DFT results

With ωB97X-D3(BJ), we obtain for gaseous LaCl2(NiPr2) (name: dichloro(diisopropylamido)lanthanum) a center–ligand internuclear distance R(La–Cl) of 2.646 angstrom, a La–N distance of 2.257 angstrom, a Cl–La–Cl angle of 128 degrees, a smallest Cl–La–N valence angle of 115 degrees and a max. bond angle Cl-La-N of 116 degrees.